formula	space group	case	method	remark	surface energy σ [J m⁻²]
(110) cubic AuInSb surface	F-43m	film 7.1 angstroms in thickness	HSE06	doubtful: it includes the strain energy of another functional's geometry	0.35